SrRh4Si3 (space group P4/mmm); r2SCAN; real part of the relative permittivity at 633 nm -0.41; dielectric loss factor ε″ at 633 nm wavelength 20
calcium yttrium scandium selenide (Ca₃Y₂ScSe₆) (space group C2/m); r2SCAN; real part of the relative permittivity at 633 nm 0.24; dielectric loss factor ε″ at 633 nm wavelength 1.8
Ba-Ni-Rh-Zn compound BaNiRhZn (space group R3m); r2SCAN; real part of the relative permittivity at 633 nm 1.4; dielectric loss factor ε″ at 633 nm wavelength 15
Ti-V-Al compound Ti₂VAl (space group Fm3̄m); r2SCAN; real part of the relative permittivity at 633 nm 8.0; dielectric loss factor ε″ at 633 nm wavelength 19